{"compound": "Ca3Zn2Al4", "space_group": "C2/m", "method": "r2SCAN", "CIE 1976 lightness": 82, "a*": 1, "b* coordinate in CIELAB colour space": 7, "CIE 1976 a,b chroma": 7}
{"compound": "V5RhGe2", "space_group": "P-4m2", "method": "r2SCAN", "V 3d partial density of states at the Fermi level per eV per V atom": 1.01, "Rh 4d partial density of states at the Fermi level per eV per Rh atom": 0.47, "Ge 4s partial density of states at the Fermi level per eV per Ge atom": 0.011, "Ge 4p partial density of states at the Fermi level per eV per Ge atom": 0.10}
{"compound": "MgZr2N", "space_group": "R3m", "method": "r2SCAN", "Fermi-level density of states [per eV per atom]": 0.56}
{"compound": "C4H8N2O3", "space_group": "P21", "method": "r2SCAN+rVV10 shifted to the HSE06 gap", "n(0)": 1.64, "ε_∞": 2.68, "RI at 589 nm": 1.65, "birefringence in the long-wavelength limit": 0.213, "double refraction for 589 nm light": 0.228, "Abbe number V_d": 56}
{"compound": "C10H18N2O6Zn2", "space_group": "P21/c", "method": "r2SCAN+rVV10", "single-crystal elastic constant C46 [GPa]": 1.0}
{"compound": "FeV3O8", "space_group": "Cm", "method": "r2SCAN+U", "bulk modulus B_0 [GPa]": 155}
{"compound": "PbLaBr5", "space_group": "P21/m", "method": "r2SCAN+rVV10", "number of electrons in occupied 4p states per Br atom": 5.4, "Br 4p-band center vs. VBM (occupied states) [eV]": -1.39}
{"compound": "HgZn2NpO6", "space_group": "P-1", "method": "r2SCAN", "electron m* at 2° relative to [101] [mₑ]": 1.7, "electron m* at 6° relative to [10−1] [mₑ]": 9.5, "electron effective mass m* along a direction tilted 5° from the reciprocal axis b* [mₑ]": 32}
{"compound": "CrAu6Zn", "space_group": "P4/mmm", "method": "r2SCAN", "Fermi-level density of states [per eV per atom]": 0.34}
{"compound": "calcium heptafluorotantalate", "space_group": "P21/m", "method": "r2SCAN", "principal component of the electric field gradient at the calcium site [×10²¹ V/m²]": -0.91, "EFG asymmetry parameter η at the Ca site": 0.13, "unsigned quadrupole coupling constant (QCC) of Ca [MHz]": 0.899, "highest zero-field quadrupole resonance frequency of the Ca nuclei [MHz]": 0.192, "principal component of the electric field gradient at the tantalum site [×10²¹ V/m²]": -8.09, "EFG asymmetry parameter η at the Ta site": 0.17}
{"compound": "BaBiTaO6", "space_group": "P-31c", "method": "r2SCAN", "volume per atom [Å3/atom]": 16.6}
{"compound": "BaAg2ZnGa", "space_group": "Imm2", "method": "r2SCAN", "Fermi-level density of states [per eV per atom]": 0.49}
{"compound": "SrSc2S4", "space_group": "Pnma", "method": "r2SCAN", "G [GPa]": 43.1, "tensile modulus [GPa]": 108, "ν": 0.26, "density ρ [g cm⁻³]": 3.34, "bulk modulus [GPa]": 74.9, "elastic anisotropy index Aᵁ": 0.09}
{"compound": "NaMgInCl6", "space_group": "P-31c", "method": "r2SCAN+rVV10", "effective mass of holes in the a–b plane [mₑ]": 18, "m*_h,∥c [mₑ]": 2.4}
{"compound": "Rb2BiMoO4(PO4)", "space_group": "Ibca", "method": "r2SCAN", "number of electrons in occupied 4p states per Rb atom": 6.0, "Rb 4p-band center vs. VBM (occupied states) [eV]": -8.71, "number of electrons in occupied 6s states per Bi atom": 1.9, "Bi 6s-band center vs. VBM (occupied states) [eV]": -7.45, "number of electrons in occupied 6p states per Bi atom": 1.2, "Bi 6p-band center vs. VBM (occupied states) [eV]": -4.06}
{"compound": "Cd2InBi5", "space_group": "Cm", "method": "r2SCAN+rVV10", "distance between nearest cadmium atoms [angstrom]": 2.88, "Cd–Bi nearest-neighbor distance [angstrom]": 3.06, "Cd–In nearest-neighbor distance [angstrom]": 3.29}
{"compound": "AgAu4Bi", "space_group": "P6/mmm", "method": "r2SCAN", "volume per atom [Å3/atom]": 19.8}
{"compound": "Ag2MnF5", "space_group": "C2/c", "method": "r2SCAN+U", "hull distance [meV atom⁻¹]": 0.0, "density ρ [g cm⁻³]": 5.47}
{"compound": "BaZr4Se8", "space_group": "R-3m", "method": "r2SCAN+rVV10", "ε_2^inter(3 eV)": 3.4, "ε_2^inter(5 eV)": 8.7}
{"compound": "Pd6AuZn", "space_group": "C2/m", "method": "r2SCAN", "number of electrons in occupied 4d states per Pd atom": 9.4, "Pd 4d-band center vs. E_F (occupied states) [eV]": -2.39, "number of electrons in occupied 5d states per Au atom": 9.7, "Au 5d-band center vs. E_F (occupied states) [eV]": -4.05, "number of electrons in occupied 3d states per Zn atom": 10, "Zn 3d-band center vs. E_F (occupied states) [eV]": -6.90}
{"compound": "Ca2GaF7", "space_group": "Pnma", "method": "r2SCAN", "calculated VBM–CBM gap [eV]": 7.40}
{"compound": "Y3CSb", "space_group": "Cmcm", "method": "r2SCAN", "single-crystal elastic constant C44 [GPa]": 61.1, "single-crystal elastic constant C55 [GPa]": 60.9, "single-crystal elastic constant C66 [GPa]": 59.8}
{"compound": "TiV2Re3", "space_group": "P4/mmm", "method": "r2SCAN", "calculated E_g^SOC [eV]": 0.00}
{"compound": "C21H23NO5S", "space_group": "P1", "method": "r2SCAN+rVV10", "Bader partial charge averaged over C sites [e]": 0.21, "Bader partial charge averaged over H sites [e]": 0.07, "Bader partial charge averaged over O sites [e]": -1.10, "Bader partial charge averaged over N sites [e]": -0.63, "Bader partial charge averaged over S sites [e]": 0.12}